Calculated properties

1. Ir(111), with a quarter layer of O in fcc hollows (2×2), surface Ir atom (bonded to H and 9 Ir; 1.2 Å below the adsorbate-free surface's top heavy atom) beside intact adsorbed SiMe3(NHSiMe3), coverage 0.98 per nm²: RPBE ΔSCF on r2SCAN+rVV10 geometries (remark: its lab check passed, but had no case like this) Ir 4f7/2 core-level binding energy relative to E_F (calibrated against one experimental peak) 60.29 eV, XPS chemical shift of Ir 4f7/2 from the substrate component -0.52 eV